Calculated properties

ordered CdS0.5Se0.5 [Cm] (ordered, space group Cm, 50% unlike pairs) was studied in revPBE (remark: doubtful: it includes the strain energy of another functional's geometry), where its relative energy taking the Cm atomic ordering with 44% unlike-species pairs as zero equals -0.977 meV/atom.